DFT results

formula	symmetry	case	functional	remark	result
Ho4Ga3Ge	Pmm2	(001) surface	r2SCAN	on the first side of (001), next to Ga and Ho	r2SCAN N2* dissociation barrier 0.92 eV; dissociative adsorption barrier of gas-phase N2 (r2SCAN) 0.16 eV; adsorption energy ΔE_ads of N2 dissociated into neighboring fragments, calculated with r2SCAN -2.04 eV; r2SCAN saddle-point energy for N2 dissociation 0.165 eV
(11-20) RuSr4O6 surface	No. 167	-	r2SCAN	-	adsorption energy of intact CH4 (r²SCAN) -0.18 eV
CuSc3Ge3	No. 12	-	r2SCAN+rVV10	-	shear modulus G 67 GPa; Young's modulus of elasticity 165 GPa
Hf5Tl2C3	R-3m	(01-15) surface	r2SCAN	-	E_surf 2.0 J m⁻²
Pa2Mo	I4/mmm	(001) surface	r2SCAN	-	E_surf 2.1 J m⁻²
Ga9Ni2Sc3	No. 71	-	r2SCAN	-	bulk elastic modulus 98 GPa
Sc2SeS2	Fddd	-	HSE06	-	calculated lowest direct bandgap 1.53 eV; calculated E_g^SOC 1.49 eV
lead monosulfide	No. 63	C interstitial defect	r2SCAN+rVV10, against HSE06's band edges	-	E_C − E_D 0.64 eV; acceptor ionisation energy (E_A − E_V) 0.97 eV; deepest defect level measured from the nearest band edge 0.64 eV